Calculated properties

compound; space group; case; functional; remark; result
free-standing (001) slab of antipolar orthorhombic (Pbca) Hf0.5Zr0.5O2 with 6 cation layers; -; hkl in the 10.0 × 5.2 × 5.1 Å setting, alternating-plane Hf/Zr ordering, unpassivated, 2 La-substituted Hf sites and 1 O vacancy per 53 Å² cell, dopants in the second cation layer; r2SCAN+rVV10; not checked against measurements; "average change in bond vectors upon doping, cation layer 1 counted from the surface near the dopants 0.96 Å; average change in bond vectors upon doping, cation layer 2 counted from the surface near the dopants 0.97 Å; average change in bond vectors upon doping, cation layer 3 counted from the surface near the dopants 0.36 Å; average change in bond vectors upon doping, cation layer 4 counted from the surface near the dopants 0.05 Å; average change in bond vectors upon doping, cation layer 5 counted from the surface near the dopants 0.02 Å; average change in bond vectors upon doping, cation layer 6 counted from the surface near the dopants 0.01 Å"
Al3Ti; I4/mmm; interstitial N next to a vacancy of Ti, D022 structure; RPBE; not checked against measurements; "relative formation energy of N (most stable site = 0) under extreme Al-rich conditions, at which a native defect forms at no energy cost 0.34 eV; relative formation energy of N (most stable site = 0) under extreme Ti-rich conditions, at which a native defect forms at no energy cost 2.14 eV; ΔE_f relative to the most stable N site (midpoint chemical potentials) 1.24 eV"
the fcc Ir(111) / 7 atomic planes of hcp Ru(0001) / fcc Ir(111) junction; -; listed from the bottom up, strained by up to 0.4%, close-packed rows parallel, the two leads twinned; DFT-r2SCAN; an idealized interface; "interplanar spacing across the interface between the lower Ir and the Ru 2.17 Å; shortest Ir–Ru distance across the interface between the lower Ir and the Ru layer 2.68 Å"
one F atom on free-standing graphene with a divacancy rebuilt as three pentagons and three heptagons; -; TS geometry for crossing the membrane; r2SCAN+rVV10; "bonds of the sheet break open; the spin state depends on the k-mesh"; net spin moment 0.00 μB
amorphous InGaZnO4 with 6.9 OH per nm²; -; "band of the Ga-F stretch of F bonded to Ga and W (mixed with the Zn-O stretch of OH bonded to two Zn; one mode per cell) at the reacting site before the step O-H* + O-WF5* → (O)2WF4* + HF (earlier: WF6 binds at O-H and loses F as HF), 1.2 nm² cell"; r2SCAN+rVV10; "not checked against measurements; one small patch, and a learned potential made the glass; less sure, as it couples to atoms that were held"; IR intensity per cell with the field normal to the surface 5.3 km/mol
amorphous Si3N4 substrate covered with NH2 at 4.3 per nm² and NH at 4.3 per nm²; -; etch step (*N)3Si(NH2) + HF(g) + NH3(g) → (*N)2SiF(NH2) + *NH + NH3(g) (HF breaking the Si-N back bond, with NH3 as the proton's relay), reaction site: Si, initial bonds to N: 1.73, 1.73, 1.79 and 1.79 Å, bond broken: 1.79 Å, cell area: 1.16 nm²; RPBE//r2SCAN+rVV10; "not checked against measurements; one patch of a glass that a learned potential made; one site of one small amorphous model; the surface is metastable, as it has a lower form"; combined adsorption energy E_ads of both molecules in the pre-reaction complex (negative if favourable) -0.68 eV
H-covered Ru(0001) (θ = 1 ML, fcc sites); -; "N atom (in C16H41HfN4, which has no bond to the surface; bonded to 2 C and Hf; one of 3 alike) of reacted Hf(NEt2)4 (turned into C16H41HfN4 (with H from the slab, with no bond to the surface)), θ = 0.63 nm⁻²"; r2SCAN+rVV10; other products may be lower; "N-C bond length (min) 1.46 Å; longest N–C bond 1.47 Å; interatomic distance between bonded N and Hf atoms 2.00 Å; height above the topmost non-hydrogen atom of the adsorbate-free surface 4.4 Å"
clean (001)-oriented slab of monoclinic WO3; -; etch step Br2(g) → Br (on 1 O) + Br (on 1 W) (Br2 breaking its Br-Br bond), 1.08 nm² supercell; rev-vdW-DF2//r2SCAN+rVV10; not checked against measurements; "activation energy E_a, referenced to the adsorbed state 1.52 eV; apparent activation barrier relative to the separated reactants 1.05 eV; activation energy of the reverse reaction 0.27 eV; overall activation energy, taken as the largest climb from any state to a later one 1.52 eV"
adsorbate-free Cu (100) facet; -; "C atom (in C6H16NSi; bonded to 3 H and C; one of 4 alike) of reacted SiH3(NiPr2) (split into C6H16NSi (on Cu) and H (on Cu)), θ = 0.99 nm⁻²"; r2SCAN on r2SCAN+rVV10 geometries; other products may be lower; "Bader effective charge of carbon in the ground state 0.01 e; peak-to-peak variation of the initial-state carbon 1s shift among like atoms 0.12 eV"
clean (110) surface of InP; -; "etch step *PH2 + *PH → *P + PH3(g) (PH3 forming from PH2 and a neighbouring PH; once the site has reacted with 3 HBr), 1.47 nm² supercell"; HSE06-D3(BJ)//r2SCAN+rVV10; "not checked against measurements; other bonds change too; the initial surface may have a lower form; the reference surface relaxed to a lower form"; "energy of reaction with the products at infinite separation 1.94 eV; ΔE to separated products, best site found 1.16 eV"
monoclinic HfO2(001) hydroxylated to 7.6 bridging OH/nm²; -; "reaction O-H* + O-Sn(NMe2)3* → (O)2Sn(NMe2)2* + HNMe2 (later ligand exchange; following O-H* + Sn(NMe2)4 → O-Sn(NMe2)3* + HNMe2; the grafted Sn is bonded to two O and one OH of the surface), cell area 1.06 nm²"; RPBE//r2SCAN+rVV10; not checked against measurements; "energy of the separated products relative to the initial state -0.77 eV; reaction energy with the products still adsorbed -0.70 eV; ΔE_des (gaseous product) -0.07 eV"
reaction Ni(tmeda)Cl* + Al(CH3)3Cl* → Ni(tmeda)(CH3)Cl* + Al(CH3)2Cl* on Al-terminated NiAl(100); -; tmeda: tetramethylethylenediamine; rev-vdW-DF2; "this method missed its lab check; a bond is so stretched that an adsorbate may be little more than its pieces; close to its periodic image, so may depend on the cell's size; the barrier may be far too high, as the path may not begin at the reactant's lowest pose; only an estimate, as no saddle converged"; E_TS − E_IS, with the reactants adsorbed separately as the initial state 0.91 eV
w-aluminium nitride; -; carbon–vacancy defect pair (C_N–V_Al), spin-polarized, total moment 0 μB at charge state 0 and 1 μB at charge state -1, not the lowest-energy structure but a metastable one at charge state 0; DFT-HSE06; "one charge is never the lowest (negative U); the same atoms are lower as another defect; a lower electronic state was found"; "mass-weighted displacement ΔQ between charge states 0 and -1 0.98 amu^½ Å; ΔR_max between charge states 0 and -1 0.08 Å"
TaF5 adsorbed on Al-terminated Al3Ta(110) precovered with 2.9 C2H5 per nm²; -; 1.4 nm² cell; RPBE//rev-vdW-DF2; the same calculation in rev-vdW-DF2 missed its lab check on clean surfaces; "energy of adsorption (negative = exothermic) -0.65 eV; adsorption energy relative to that on the clean surface (positive = destabilized) 0.23 eV"
W(110), with half a layer of O in threefold hollows (2×1); -; "surface W atom (bonded to O and 10 W, and to S of the adsorbate; 1.1 Å below the adsorbate-free surface's top heavy atom) beside the adsorbed product of the step H2S → SH* + H* (H2S dissociates at a bond to H), coverage 0.88 per nm²"; r2SCAN on r2SCAN+rVV10 geometries; the product may have lower forms; "Bader effective charge of tungsten in the ground state 0.53 e; QTAIM charge of W in the presence of the core hole, including the hole's charge -0.05 e"
single iron adatom at an A-type step, with its square microfacet, on Pd(111); -; -; DFT-PBEsol; the adatom is metastable, as it's lower once it enters or rearranges the surface; "nearest-neighbour distance to Pd at the foot of the step 2.40 Å; Bader partial charge at the base of the step 0.65 e; absolute value of the Hirshfeld magnetic moment at the step's foot 3.51 μB"
amorphous Ga-Zn oxide (Ga:Zn = 1:5); -; "O atom (bonded to 4 Zn; 3.57 Å from the defect) at an O vacancy holding one H (charge +1; as H on metal; the missing O was bonded to 1 Ga and 3 Zn; nearest metals Ga at 1.8 Å, Zn at 2.0 Å, Zn at 2.5 Å, Zn at 2.7 Å and Ga at 3.2 Å)"; DFT-r2SCAN; "not checked against measurements; a learned potential made the glass; without the cell's charged background, about 0.2 eV higher per unit of positive charge; with the core hole its sign may differ"; "initial-state O 1s binding energy relative to the average for oxygen in the defect-free film 0.30 eV; initial-state contribution to the O 1s binding energy shift, referenced to the same atom with no defect present -0.09 eV"
reaction Al(CH3)2(Cp)* → Al(CH3)2* + (Cp)* on Al/Cu-terminated θ-CuAl2(101); -; -; RPBE//rev-vdW-DF2; this method puts whole depositions too far uphill; energy change of the surface reaction, each species adsorbed on its own -0.13 eV
In2O3(111) (bixbyite, fluorinated, bridging F at 3.4 nm⁻²); -; "surface In atom (bonded to 5 O, and to O of the adsorbate; 1.6 Å below the adsorbate-free surface's top heavy atom) beside reacted acetylacetone (enol) (split into C5H7O2 (on In) and H (on O)), θ = 0.56 nm⁻²"; r2SCAN+rVV10; other products may be lower; "In-O bond length (min) 2.11 Å; longest In–O bond 2.28 Å; surface–adsorbate In–O bond length 2.21 Å"
Nb2N; P-31m; Rh migration by the interstitial mechanism; DFT-r2SCAN; -; "q_Bader(Rh) at the transition state -1.10 e; μ(Rh) at the transition state 0 μB; saddle-point relaxation volume 16.2 Å³; shortest Rh–Nb separation in the transition-state geometry 2.21 Å; shortest Rh–N separation in the transition-state geometry 2.76 Å"
hexagonal lanthanum sesquioxide; -; hafnium–strontium defect pair (Hf_La–Sr_La), charge 0, on the O site with 4 La at 2.37 to 2.45 Å, atom: Hf with 6 O at 2.08 to 2.20 Å, part of the defect; PBEsol ΔSCF on r2SCAN geometries; "such values missed their lab check, which had only other elements; the frozen core may make Hf's shifts 10 to 20% too large"; Hf 4f BE shift referenced to the hafnium-on-lanthanum defect with charge +1 -0.13 eV
OsAl; Pm-3m; free-standing 0.43 nm thick (111) film, 5 atomic layers thick, Al-terminated top and bottom, current in the [1-21] direction at 300 K; PBEsol + non-self-consistent spin-orbit coupling on rescaled r2SCAN geometries; "not checked against measurements; functionals differ widely on its moments"; "width-normalised Sharvin conductance G_Sh/W 4.93 G₀/nm; Sharvin conductance per unit cross section G_Sh/A 0.883 ×10¹⁵ S/m²; ballistic conductance per area normalized to the bulk value 0.707; conductivity relative to bulk at the same constant relaxation time 0.425"
ScAl; Pm-3m; dissolved Pd, element-rich limits at μ_i = μ_i(pure element) or where a vacancy formation energy reaches zero, other compounds neglected; optB86b-vdW on r2SCAN geometries; "the same calculation in r2SCAN missed its lab check; this route is in doubt"; "Sc-rich equilibrium activation enthalpy of diffusion via V_Al, with its most stable site as the zero of energy 2.83 eV; Q (V_Al mechanism, equilibrium, Al-rich, from the most stable site) 4.58 eV"
clean Ge(001)-(2×1) surface; -; reaction H2S(g) → SH* + H* (dissociative adsorption) at the two atoms of one dimer (bare Ge and bare Ge), 2.56 nm² supercell; transition-state theory on rev-vdW-DF2//r2SCAN+rVV10; r2SCAN+rVV10 missed its lab check on barriers; "decadic logarithm of the rate per available site in 1/s, from the gas phase over the barrier, at 1 Torr and 300 °C 4.5; decadic logarithm of the rate per available site in 1/s, from the gas phase over the barrier, at 1 Torr and 400 °C 4.1; decadic logarithm of the rate per available site in 1/s, from the gas phase over the barrier, at 1 Torr and 500 °C 3.9; log10(k/s⁻¹) from the adsorbed state at 300 °C 9.6; log10(k/s⁻¹) from the adsorbed state at 400 °C 9.9; log10(k/s⁻¹) from the adsorbed state at 500 °C 10.2"
reaction Ir(EtCp)(cod)* → Ir(EtCp)* + cod* on Ir(111) precovered with 3.7 CO per nm²; -; 1.61 nm² cell, cod: 1,5-cyclooctadiene; harmonic transition-state theory on RPBE//rev-vdW-DF2; "the barrier may be too high, as the path starts above the reactants' lowest state; a lower path, on which other bonds change too, may exist; DFT didn't follow the whole path; may be too fast, as any rise to the separated fragments isn't counted; the reactant is unbound in this method, so this means little"; "log10(k_f/s⁻¹) at 200 °C -12.3; log10(k_f/s⁻¹) at 300 °C -7.8; log10(k_f/s⁻¹) at 400 °C -4.6"
reaction Si2H6* + Cl* → SiH3SiH2* + HCl* on Ni-terminated δ-Ni2Si(100) (axes b < a < c) precovered with 5.7 Cl per nm²; -; supercell area of 1.05 nm²; rev-vdW-DF2; -; "TS Si···H distance (bond cleavage) 2.05 Å; forming H-Cl bond distance at the TS 1.56 Å; magnitude of the TS imaginary frequency with the slab atoms held fixed 415 1/cm; net Bader charge on the adsorbate in the activated complex 0.02 e; E_ZPE(TS) − E_ZPE(IS) -0.10 eV"
one Au atom on free-standing graphene with a four-atom vacancy (one C plus its three nearest neighbours removed) whose 6 rim atoms each carry one H; -; -; r2SCAN+rVV10; "not checked against measurements; the highest hop lies on one face, not in the crossing"; through-sheet diffusion barrier from the deepest site 1.28 eV
reaction Al(Cp)* → Al* + (Cp)* on Al/Ru-terminated RuAl(110); -; -; harmonic transition-state theory on RPBE//rev-vdW-DF2; an adsorbate's ring lies on the surface, and has nearly left its metal; "log10(k_f/s⁻¹) at 200 °C 10.8; log10(k_f/s⁻¹) at 300 °C 11.4; log10(k_f/s⁻¹) at 400 °C 11.7"
bare tetragonal SrTiO3(001), TiO2-ended; -; ordered monolayer of the carboxylic acid C9H18O2 (R-COOH → RCOO* + H*, R = octyl, H* on a surface anion), 4.95 molecules per square nanometre, with 3 in the computational cell; optB88-vdW on rev-vdW-DF2 geometries; "this kind of calculation missed its lab check; such changes were mostly too negative"; coating-induced vacuum level shift without band bending -0.74 eV
initially clean Ag(111) after adsorption of 13.9 O atoms per nm²; -; removal of one surface atom as AgO(g), 0.86 nm² supercell; RPBE//r2SCAN+rVV10; "not checked against measurements; a rebuilt layer, which a real surface needn't reach; an upper bound"; removal energy of the most easily removed site found, with surface species providing any ligands 3.32 eV
amorphous In-Ga-Zn oxide (In:Ga:Zn = 2:3:1); -; "Ga atom (with a share of the trapped electrons; neighbours O at 1.90, 1.94 and 1.96 Å; nearest metal In at 2.65 Å; 4.07 Å from the defect) at interstitial H (charge -1; as a hydroxyl; nearest metals Ga at 2.3 Å, Ga at 2.4 Å, In at 2.7 Å, In at 2.8 Å and In at 3.0 Å)"; DFT-r2SCAN; "such values missed their lab check; a learned potential made the glass; metals trap two of the electrons, and in HSE06 such forms are almost never as stable as charge +1; includes a lasting rearrangement of the glass"; "⁷¹Ga quadrupole coupling constant (C_Q) -31.8 MHz; electric-field-gradient (EFG) asymmetry η 0.60"
rutile-structured TiO2 with V-for-Ti and N-for-O substitutions (1 and 1, respectively, per 16-f.u. supercell); -; lowest in energy of the arrangements tried, relaxed to σ_ij = 0, Cm space group, indexed on the ideal rutile cell with a ≤ b; PBEsol on r2SCAN+rVV10 geometries; this method missed its lab check; "high-frequency dielectric constant along a 7.51; high-frequency dielectric constant along b 7.51; ε^∞_cc 8.86"